formula & symmetry & functional & remark & calculated min. direct gap [eV] \\
\hline
Pb$_4$SSe$_2$Te & R3m & r2SCAN+SOC & doubtful: the gap is so narrow that the bands may be crossed or inverted & 0.152 \\